DFT results

With DFT-r2SCAN, we obtain for indium monosulfide in P63mc (remark: doubtful) a density of electronic states g(E) within roughly 0.2 eV on either side of the Fermi level of 0.493 states/eV per atom and a mean magnitude of the group velocity on the Fermi surface of 5.359 10⁵ m/s.